beta-Ga2O3 (space group C2/m), vacancy of Ga, charge +1, spin 1, on the Ga site with 4 O at a mean 1.84 Å, about C1 symmetry, nucleus: Ga with 5 O at 1.88 to 2.05 Å, part of the defect, 3.5 Å from the atom with the most spin; DFT-HSE06 (remark: a lower, rearranged state exists; the state is in doubt; the isotropic part lacks core polarization); smallest-magnitude principal value of the ⁶⁹Ga hyperfine tensor: -2.19 MHz; middle principal value of A(⁶⁹Ga) by magnitude: -3.36 MHz; gallium-69 hyperfine parameter along the principal axis of strongest coupling: -3.38 MHz
InGaZnO4 (space group P2/m), Ga on Zn's site next to a vacancy of Zn, Ga and Zn ordered in rows, charge 0, spin 1/2, about Cs symmetry, nucleus: Ga with 5 O at 1.86 to 2.15 Å, 4.47 Å from the atom with the most spin, mean of 2 alike; DFT-HSE06 (remark: this charge is never the stable one; the isotropic part lacks core polarization); smallest-magnitude principal value of the ⁶⁹Ga hyperfine tensor: -5.96 MHz; middle principal value of A(⁶⁹Ga) by magnitude: -7.11 MHz; gallium-69 hyperfine parameter along the principal axis of strongest coupling: -7.30 MHz
GaN, sodium on the gallium site, charge 0, spin 1, about Cs symmetry, nucleus: Ga with 4 N at 1.87 to 1.98 Å, 3.96 Å from the atom with the most spin; DFT-HSE06 (remark: the isotropic part lacks core polarization); smallest-magnitude principal value of the ⁶⁹Ga hyperfine tensor: -6.58 MHz; middle principal value of A(⁶⁹Ga) by magnitude: -6.99 MHz; gallium-69 hyperfine parameter along the principal axis of strongest coupling: -7.02 MHz
GaAs, defect pair of a vacant gallium site and a hydrogen interstitial, charge -1, spin 1/2, about Cs symmetry, nucleus: Ga with 4 As at 2.43 to 2.47 Å, 2.43 Å from the atom with the most spin, mean of 2 alike; DFT-HSE06 (remark: probably depends on the cell's size; the isotropic part lacks core polarization); smallest-magnitude principal value of the ⁶⁹Ga hyperfine tensor: -33.8 MHz; middle principal value of A(⁶⁹Ga) by magnitude: -37.6 MHz; gallium-69 hyperfine parameter along the principal axis of strongest coupling: -39.6 MHz
GaP, vacant phosphorus site, charge +2, spin 1/2, about C3v symmetry, nucleus: Ga with 4 P at 2.35 to 2.40 Å, 6.84 Å from the atom with the most spin, mean of 3 alike; DFT-HSE06 (remark: this charge is never the stable one; rough, as it's sensitive to the k-mesh; the isotropic part lacks core polarization); smallest-magnitude principal value of the ⁶⁹Ga hyperfine tensor: 7.20 MHz; middle principal value of A(⁶⁹Ga) by magnitude: 7.42 MHz; gallium-69 hyperfine parameter along the principal axis of strongest coupling: 11.1 MHz